Calculated properties

Formula & Symmetry & Theory & Remark & Result \\
\hline
SnGaFe & F$\bar{4}$3m, cubic & rSCAN & not the ground state; doubtful & formation enthalpy 0.3 eV atom⁻¹ \\
PtMgO$_{3}$ & R3c, rhombohedral & r2SCAN+D3(BJ) & - & one-third of the trace of the high-frequency dielectric tensor 8.058; orientationally averaged refractive index in the long-wavelength limit 2.839 \\